r²SCAN predicts that AlB2-type TiB2 (P6/mmm) has an electronic density of states near the Fermi level (within about 0.2 eV) of 0.130 states/eV per atom.
r²SCAN predicts that Pt2Al3 (P-3m1) (+2.4% uniaxial strain along [0001]) (remark: without LO-TO splitting) has a top zone-centre optical mode of 336 cm^-1.
PET-MAD-S 1.6 (machine-learned potential) predicts that tetragonal La₂HfRh₄Si₃ (P-4m2) has a formation energy of -1.09 eV atom⁻¹.
r²SCAN gives tetragonal Cs₂SnBrI₃ (I4mm) a computed E_gap of 1.14 eV.
DFT-LDA predicts that beta-cristobalite SiO₂ (I-42d) (+1.2% biaxial strain in the (100) plane) has an electron band mass of 0.67 m0. Experiment gives SiO2 (amorphous) an electron mass of 0.5 m_e (film, tunnelling effective mass, thermally grown thin oxide, Fowler-Nordheim tunnelling).
GAM predicts that trigonal RuCo₂NiAl₂ (P3m1) (remark: doubtful) has a formation energy of -0.28 eV atom⁻¹.
HSE06+BSE gives α-Mg₂C₃ (at 12 GPa) an optical transition energy (median) of 6.584 eV.
evGW0@r2SCAN gives monoclinic C₁₄H₂₄Pb₂ (C2/m) a computed E_gap of 7.08 eV.
GGA-PBEsol predicts that orthorhombic Nb₂MoAs₆ (C222) has an average volume per atom of 16.5 A^3/atom.
r²SCAN predicts that trigonal CaH₂Te₂ (P-3m1) has a computed E_gap of 2.48 eV.
SCAN+rVV10 predicts that tetragonal TiAuIn₂ (P4/mmm) has a formation energy of -0.37 eV atom⁻¹.
r²SCAN gives cubic RbPbRhF₆ (F-43m) an average volume per atom of 14.7 A^3/atom.
r²SCAN predicts that tetragonal ordered Sn₀.₁₂₅Si₀.₈₇₅ (P-4m2) has a B0 of 88 GPa.
PBE0 gives tetragonal rutile-type SnO₂ (on the lattice of ZrO2) a computed smallest valence-to-conduction band gap at the same k-point of 3.006 eV. Measurements on SnO2 (P42/mnm) find a band gap of 3.6 eV (n-type).
HSE06+D3 predicts that Hf2Sn3S2Se8 (P3m1) (+4.5% biaxial strain in the (0001) plane) has an average volume per atom of 27.1 A^3/atom.
vdW-DF-cx predicts that LaCrO4 (I41/a) (spins alternating (001) planes) (remark: doubtful: it includes the strain energy of another functional's geometry) has an energy relative to the FM-initialized state of 21.30 meV per Cr atom.